Calculated properties

At the DFT-r2SCAN level, V_O in low-density a-InGaZnO4 (5.53 g/cm³) (168-atom sample no. 8) (remark: a learned potential made the glass; not checked against measurements) shows a mean energy over all O sites, relative to the most stable form found (charge +2, each only locally relaxed) of 1.41 eV and a standard deviation of the energy over all O sites (charge +2, each only locally relaxed) of 0.68 eV.
At the DFT-r2SCAN level, missing oxygen atom in amorphous Ga-Zn oxide with an Ga-to-Zn atomic ratio of 1:1 (162-atom sample no. 4) (remark: a learned potential made the glass; not checked against measurements) shows a mean energy over all O sites, relative to the most stable form found (charge +2, each only locally relaxed) of 2.06 eV and a standard deviation of the energy over all O sites (charge +2, each only locally relaxed) of 0.83 eV.
At the DFT-r2SCAN level, interstitial H in amorphous In-Ga-Zn oxide (In:Ga:Zn = 1:3:6) (154-atom sample no. 6) (remark: a learned potential made the glass; not checked against measurements) shows a mean energy over all O sites, relative to the most stable form found (charge +1) of 0.58 eV and a standard deviation of the energy over all O sites (charge +1) of 0.37 eV.
At the DFT-r2SCAN level, missing oxygen atom in amorphous In-Ga oxide with an In-to-Ga atomic ratio of 1:1 (180-atom sample no. 7) (remark: a learned potential made the glass; not checked against measurements) shows a mean energy over all O sites, relative to the most stable form found (charge +2, each only locally relaxed) of 1.64 eV and a standard deviation of the energy over all O sites (charge +2, each only locally relaxed) of 0.79 eV.